Calculated properties

Compound & Case & Theory & Remark & Δn_s in the atomic sphere relative to the same atom without the defect \\
\hline
low-density non-crystalline InGaZnO4 (mass density 5.53 g/cm³) & In atom (with a share of the trapped electrons; neighbours O at 2.13, 2.17, 2.21 and 2.27 Å; nearest metal In at 2.76 Å; 2.05 Å from the defect) at an O vacancy (charge 0; the missing O was bonded to 4 In; nearest metals In at 2.0 Å, In at 2.1 Å, In at 2.5 Å, In at 2.5 Å and Ga at 3.5 Å) & r²SCAN & a learned potential made the glass & 0.11 \\
amorphous phase of In-Ga-Zn-O with 10:1:1 cation stoichiometry & In atom (with a share of the trapped electrons; neighbours O at 2.21, 2.22, 2.22 and 2.29 Å; nearest metal Zn at 3.04 Å; 1.96 Å from the defect) at an O vacancy (charge 0; the missing O was bonded to 3 In; nearest metals In at 2.0 Å, In at 2.1 Å, In at 2.3 Å, In at 2.9 Å and Zn at 3.2 Å) & r²SCAN & a learned potential made the glass; it may ionize in a larger cell & 0.10 \\